Within optB86b-vdW, TaMnRu2 (P4/mmm) is found to have an average DOS within approximately ±0.2 eV of the Fermi level of 0.521 states/eV per atom, a Fermi velocity averaged over the Fermi surface of 3.745 10⁵ m/s, a spin polarisation of the electronic states near the Fermi level of 52.57 % and a largest single-site spin moment (m_max) of 3.298 μ_B.